When an O atom (bonded to 2 In and 2 Zn; 3.46 Å from the defect) at interstitial H (charge -1; as a hydroxyl; nearest metals Ga at 2.4 Å, Zn at 2.5 Å, In at 3.1 Å, Ga at 3.4 Å and Zn at 3.6 Å) in underdense amorphous InGaZnO$_{4}$ of density 5.53 g/cm³ is calculated with r2SCAN (remark: such values missed their lab check; a learned potential made the glass; metals trap two of the electrons, and in HSE06 such forms are almost never as stable as charge +1; includes a lasting rearrangement of the glass), the quadrupole coupling C_Q of ¹⁷O is 2.27 MHz and the field-gradient asymmetry η is 0.51.